ferroelectric LiNbO3 (R3c), Ta on Nb's site by r²SCAN (remark: this charge state isn't settled) → net atomic charge of Ta from Bader analysis, defect charge state +4 2.97 e
normal spinel magnesium aluminum oxide, Ta replacing Al by r²SCAN → net atomic charge of Ta from Bader analysis, defect charge state +2 3.04 e, net atomic charge of Ta from Bader analysis, defect charge state +1 2.56 e, net atomic charge of Ta from Bader analysis, defect charge state 0 2.03 e, net atomic charge of Ta from Bader analysis, defect charge state -1 1.47 e